DFT results

Crystal, Symmetry, Case, Method, Calculated band gap [eV]
C2As2F12N2Te4, P21/c, at 1 GPa, HSE06+D3(BJ), 2.05
C14H22CuN4, No. 2, -, PBEsol+SOC, 0.77
C1 Li1 N1 O1, No. 6, -, r2SCAN50, 8.47
As1 Nb9 O25, No. 85, -, HSEsol, 3.72
Ag3 K1 Rb2 Sb2, No. 166, -2% equibiaxial strain in (10-10), DFT-HSE06, 1.75
Bi2 O6 W1, No. 41, -1.5% equibiaxial strain in (001), DFT-HSE06, 3.42
ordered Hf0.5Zr0.5Se1.75Te0.25, No. 8, uniaxial strain ε = -1% along [001], HSE06+D3(BJ), 0.33
Ag2 Al4 Co1 Pt1, No. 99, -, DFT-HSE06, 0.00